Computed values

Lu3Ni4Ir2B3 (C2) / GGA-PBE / mean atomic volume 13.9 A^3/atom
AgWO3(OH)·H2O (P2_1), gap: HSE06, wavelength: 589, thickness: 500 / r2SCAN+rVV10 with independent particles and HSE06's gap, where absorption reaches 1 per μm (remark: 0.49 eV above the gap) / E(α = 1 μm⁻¹) 3.57 eV